## orthorhombic YHfNO$_2$ (I2$_1$2$_1$2$_1$)
GGA-PBEsol results
bulk modulus: 195 GPa

## monoclinic LaPtAl (C2/m)
GGA-PBEsol results
bulk modulus: 81 GPa

## Nb2MoSi2 (P4/mbm)
HSE06 results
bulk modulus: 226 GPa

## tetragonal La$_2$P (I4/mmm)
GGA-PBEsol results
bulk modulus: 66 GPa

## trigonal Sr$_3$Mg$_2$Cu$_2$As$_4$ (P-3m1)
PET-OMat-S+D3(BJ) (machine-learned potential) results
bulk modulus: 57 GPa

## orthorhombic Rh$_2$Cu$_3$Pt$_3$ (C222)
GGA-PBEsol results
bulk modulus: 242 GPa

## tetragonal TaIr$_2$Al$_5$ (I4/mmm)
PET-OMat-S (machine-learned potential) results
bulk modulus: 155 GPa

## tetragonal Al$_4$SbSe$_3$ (I4/mmm)
MACE-MPA-0 (machine-learned potential) results
bulk modulus: 60 GPa